Simulation summary

r²SCAN predicts that LaY3Au4Ge4 [C2/m] (remark: doubtful: the cell and its end members may not have kept one structure) has an energy of mixing from LaAuGe and YAuGe in the P63/mmc structure of 2.401 meV/atom.
HSE gives the (100) facet of CaIr2SiGe [P4/nmm] (film thickness 4.1 Å) (remark: doubtful: it includes the strain energy of another functional's geometry) a surface energy of 1.5 J/m2.
r²SCAN predicts that C substituting for N (site 1 of 4) in HfZr6N7 [I4/mmm] (14.3% C) has a density of states within about 0.4 eV of the Fermi level of 0.295 states/eV per atom.
GGA-PBEsol gives the (10-10) surface of Ni5Si [P-62m] (14.7 Å film) a density of states within about 0.2 eV of the Fermi level of 1.550 states/eV per atom.
AM05 predicts that a Co_Si center in tetragonal FeSi2 (site fraction 1/16) (remark: doubtful: it includes the strain energy of another functional's geometry) has a substitution energy of 1.0 eV.
GGA-PBEsol gives Y substituting for V (12-fold site) in V5Se4 [I4/m] (1 in 15) a density of states within about 0.4 eV of the Fermi level of 0.757 states/eV per atom.
r2SCAN+SOC gives an As_P center (next to 2 Sc and 4 Zr) in ScZrP2 [P4/mmm] (site fraction 1/16) a substitution energy of 0.4 eV.
r²SCAN gives a Cu_Si center in zinc-blende SiGe [F-43m] (site fraction 1/27) (remark: doubtful) a net spin moment of the cell of 0.249 μB and a largest spin moment on one atom of 0.029 μB.
HSE predicts that NaMg2InSe4 [I-42m] has a calculated smallest direct gap of 2.968 eV.
GGA-PBEsol predicts that Ag6Al [R-3] has a density of states within about 0.4 eV of the Fermi level of 0.290 states/eV per atom.
GGA-PBEsol gives NiAs-type AlAs [P6_3/mmc] a density of states within about 0.4 eV of the Fermi level of 0.242 states/eV per atom.
HSE predicts that a nanosheet of GeTe has a lattice constant a of 3.910 Å and a height between the outermost atoms of 1.539 Å.
BEEF-vdW gives the (010) facet of CsZnInP2 [C2/m] (film thickness 6.2 Å) an ionization energy of 3.8 eV.
r2SCAN+D3(BJ)-ATM predicts that the (110) facet of Zr3GaN [Cmcm] (film thickness 12.9 Å) has a density of states within about 0.2 eV of the Fermi level of 0.736 states/eV per atom.
r²SCAN gives the (001) facet of MnCo4Ge6 [I-42m] (film thickness 4.3 Å) a density of states within about 0.2 eV of the Fermi level of 0.465 states/eV per atom, a spin polarisation near the Fermi level of -26.88 % and a largest spin moment on one atom of 4.226 μB.
HSE gives MgCd3Ta2Pd18 [I4mm] a density of states within about 0.4 eV of the Fermi level of 0.416 states/eV per atom.
HSE predicts that NdCrO4 [I4_1/amd] has a calculated band gap of 0.0 eV.
HSE06+D3(BJ) predicts that Li2IrI6 [P-31m] has a volume of 29 Å³/atom.
PET-OMat-S (machine-learned potential) gives BaGaSnSb3 [P21/m] a formation energy of -0.3 eV/atom.
r²SCAN predicts that the (11-20) surface of LaZnSi [P-6m2] (10.4 Å film) has a density of states within about 0.2 eV of the Fermi level of 0.709 states/eV per atom.
r²SCAN predicts that CsHg2GaTe4 [I222] has a volume of 40 Å³/atom.
GGA-PBEsol predicts that the (100) facet of RhNiCu2 [I-4m2] (film thickness 7.3 Å) has a mean distance to the nearest neighbour of 2.472 Å, a distance between the film's outermost nuclei of 5.465 Å and a shortest distance between two atoms of 2.439 Å.
r²SCAN gives a Pt_Hf[0] center in Hf3PtAl3Ge2 [P31m] (27-atom host supercell) a density of states within about 0.4 eV of the Fermi level of 0.462 states/eV per atom.
r²SCAN predicts that a Ca_K center in K2Na2ThO4 [C2/m] (site fraction 1/6) has a net spin moment of the cell of 1 μB and a largest spin moment on one atom of 0.023 μB.